1. CuAlTe₂ (001) (I4̄2d) on a CdS (100) (F4̄3m) substrate, lattice match 2: r2SCAN+rVV10 with HSE06 band edges (remark: not checked against measurements) valence band offset ΔEv (positive if lower in CdS) 1.58 eV, conduction band offset ΔEc (positive if lower in CdS) 1.58 eV